- glassy InGaZnO₄, O atom (bonded to 3 Ga; 2.70 Å from the defect) at an O vacancy holding one H (charge +1; as H on metal; the missing O was bonded to 1 In, 2 Ga and 1 Zn; nearest metals Ga at 1.9 Å, Zn at 2.1 Å, In at 2.3 Å, Ga at 2.5 Å and Ga at 2.9 Å): LAK on r²SCAN geometries (remark: such values missed their lab check; a learned potential made the glass) quadrupole coupling C_Q of ¹⁷O 5.21 MHz